Calculated properties

According to HSE06, Cl on an outer site of S in free-standing monolayer TiS3 (remark: a lower bound, as the guest's own compounds aren't counted; not checked against measurements) has a formation energy at q = 0 under titanium-rich conditions with Cl2 gas as the chlorine source of -1.08 eV and a formation energy at q = 0 under sulfur-rich conditions with Cl2 gas as the chlorine source of 0.41 eV.
At the HSE06 level, an Y-on-Hf substitution neighboring a La-on-Hf substitution in monoclinic HfO2 (charge -1, spin 1/2, about C1 symmetry, nucleus: Hf with 7 O at 2.03 to 2.30 Å, 4.0 Å from the atom with the most spin) (remark: this charge is never the stable one) shows a Voronoi atomic spin population ρ of 0.006 electrons, a l = 1 component of the spin population in the atom's PAW sphere of 0.002 electrons and an integrated d spin density inside the atomic PAW sphere of 0.003 electrons.
According to r2SCAN, Ta at the coincidence interface of Rh(111) with N-terminated TiN(111) (one solute atom per 1.00 nm², matched at 16:13 surface cells, rotated by 13.9°, TiN strained by -0.4% and -0.4%) (remark: not checked against measurements; an idealized interface, with no sites tried inside the TiN; the host has moments that may be an artifact) has an E_seg^FS, solute from a bulk substitutional site in Rh to the TiN fracture surface (negative = binding) of 0.07 eV.
At the r²SCAN ΔSCF on r²SCAN+rVV10 geometries level, a C atom (in C6H18HfN3; bonded to 3 H and N; one of 2 alike) of the adsorbed product of the step O-Hf(NEtMe)3* + NH3 → O-Hf(NH2)(NEtMe)2* + HNEtMe (earlier: Hf(NEtMe)4 binds at O-H and loses NEtMe as HNEtMe) on α-cristobalite SiO2(101) surface with 4.9 single silanol groups per nm² (coverage 0.61 × 10¹⁴ cm⁻²) (remark: not checked against measurements; the product may have lower forms) shows a carbon 1s core-electron binding-energy shift relative to C bonded to 3 H and N in gaseous Hf(NEtMe)4, averaged over 4 such atoms of -0.04 eV, an initial-state part of the C 1s shift relative to C bonded to 3 H and N in gaseous Hf(NEtMe)4, a mean over 4 such atoms of 0.30 eV and a screening contribution to the C 1s CLS relative to gas-phase TEMAHf (C bonded to 3 H and N, averaged over 4 such atoms) of -0.34 eV.
At the LDA level, perovskite NaTaO3 ((110) film at +2% biaxial strain, space group Pna21, pseudocubic axes a ≤ b) (remark: not checked against measurements; functionals disagree on how polar it is) shows a mean polar off-centring of tantalum along the a axis of 0.000 Å, an average Ta polar off-centering along b of 0.000 Å and a mean Ta polar displacement ⟨uc⟩ of 0.027 Å.
According to rev-vdW-DF2, CH3NH2_ads → CH3NH_ads + H_ads on silicon-terminated Mo5Si3(110) has a N-H separation at the saddle point for the dissociating bond of 1.44 Å, an absolute value of the transition-state imaginary frequency, frozen slab of 1191 cm^-1, a Bader charge on the adsorbate in the transition state (net) of -0.24 e and a ZPE correction to the forward barrier of -0.17 eV.
At the rev-vdW-DF2 level, adsorbed CoCl on CoAl(110) (mixed Al/Co termination, 17.6 Co/nm² preadsorbed) (supercell area of 0.91 nm²) (remark: this method missed its lab check on clean surfaces; an adsorbed state may be short-lived; the program warned about an electronic state) shows a ΔE_ads relative to the clean surface (positive = weaker adsorption) of -0.32 eV.
At the r2SCAN level, an O atom (bonded to 3 In and 1 Ga; 3.86 Å from the defect) at an O vacancy (charge 0; the missing O was bonded to 2 In and 1 Ga; nearest metals In at 1.7 Å, Ga at 1.9 Å, In at 2.4 Å, In at 3.4 Å and In at 3.4 Å) in amorphous In-Ga oxide (In:Ga = 2:1) (remark: such values missed their lab check; a learned potential made the glass; it may ionize in a larger cell) shows a ¹⁷O C_Q of -2.06 MHz and an asymmetry parameter η of the electric field gradient tensor of 0.19.
According to HSE06, a Ga vacancy near the interface of pseudomorphic Al0.5Ga0.5N on GaN(0001) (3.5 Å into the Al0.5Ga0.5N from interface 2, the N face, (000-1), of GaN against Al0.5Ga0.5N, at a site bonded to 4 N) (remark: one site in one model) has a net spin magnetic moment in charge state -3 of 0.00 Bohr magnetons and a nearest N–N spacing across the vacancy for q = -3 of 3.55 Å.
At the harmonic transition-state theory on rev-vdW-DF2 level, the reaction IrCp(CO)2* → IrCp(CO)* + CO* on Ir(111) precovered with 5.0 O per nm² (1.61 nm² cell) (remark: this method missed its lab check on clean surfaces' barriers; may be too fast, as any rise to the separated fragments isn't counted) shows a log10 of the unblocked reaction probability per gas-surface encounter at 300 °C (no blocking by the layer) of 0.0.
At the PBE0-D3(BJ)/SMD//B3LYP-D4 with no outer waters level, the aqueous conversion of [Co(NO3)(OH)(H2O)4]⁺ (octahedral, singlet, ligand bound by 1 O) to [Co(NO3)(OH)(H2O)3]⁺ (octahedral, quintet, ligand bound by 2 O) (balanced by liquid water; ligand, in any protonation state: nitrate) (remark: not checked against measurements; a closed shell was kept, though an open one is lower) shows a Gibbs energy change under standard-state conditions at 25 °C of -36.9 kJ mol⁻¹.
According to HSE06, a NH2-treated C dangling bond (Si3 back-bonded) near the SiO2/4H-SiC interface on the polar faces (at a depth of 1.0 Å in 4H-SiC, measured from interface 2 between its C face (000-1) and SiO2) (remark: one site in one model; the site was built around H, so may be tight; a lower structure may be missing; its depth differs with its charge; not checked against measurements) has a passivation reaction energy (negative if exothermic) exchanging atoms with N2 molecules and H2 molecules (Fermi level at mid-gap of 4H-SiC) of -0.90 eV and a NH3-based passivation reaction energy with 1/2 H2 by-product (negative if exothermic), Fermi energy at mid-gap of 4H-SiC of 0.21 eV.
At the RPBE at r²SCAN's lattice level, a Ga monovacancy neighboring an Al-on-Ga substitution in InGaZnO4 [P2/m, #10] (Ga and Zn arranged in rows, defect of C1 symmetry in the -3 charge state) shows an average distance between the defect Al atom and 2 neighboring O atoms of 1.781 Å.
According to r²SCAN+rVV10 on rescaled rev-vdW-DF2 geometries, subsurface interstitial N under the Al-terminated NiAl(100) surface (the most weakly bound atom of an adsorbed layer of 4.5 N atoms/nm² (3 per cell), with the others left on the surface, most stable site 2.15 to 4.3 Å deep) (remark: the same calculation in rev-vdW-DF2 missed its lab check on pure metals) has a relative energy vs. surface N of 2.74 eV.
At the r²SCAN on PBEsol geometries level, randomly located boron interstitial defects (B_i) in RuAl [Pm-3m, #221] (2.8 defects per 100 lattice sites) shows a g(EF), electronic density of states per atom at the Fermi level of 0.69 states/(eV atom).
According to ωB97X-D3(BJ), the protonolysis reaction IrCl(CO)3 + CH3CH(CH3)OH → Ir(CH3CH(CH3)O)(CO)3 + HCl in the gas phase has an interatomic distance R(Ir-O) of the newly created bond in the first product of 1.97 Å, a Mayer bond order between the newly bonded Ir and O atoms in the first product of 0.71, a charge on Ir in the first product from Hirshfeld population analysis of 0.04 e, a newly formed H–Cl bond distance in product 2 of 1.28 Å and a Mayer bond order of the second product's new hydrogen–chlorine bond of 0.99.